According to GAM, TiAl₄ (space group I4/m, no. 87) (remark: doubtful: it includes the strain energy of another functional's geometry) has a formation energy per atom of -0.2 eV per atom.
At the GW (G0W0@r²SCAN) level, Cd₄MgZnS₆ (space group P1, no. 1) shows a calculated energy gap of 2.8 eV.
At the SCAN+rVV10 level, Cs₂Br₂Cl₃F (space group P3m1, no. 156) (remark: doubtful: it includes the strain energy of another functional's geometry) shows a formation energy referenced to the P63/mmc phases of CsBrF₂ and CsBrCl₂ of 13.77 meV/atom.
According to HSE06, a (101) thin film of Sr₂BiF₂ (about 8 Å thick (on the ordered crystal's own axes), with N for the outermost F) has a calculated energy gap of 0.0 eV.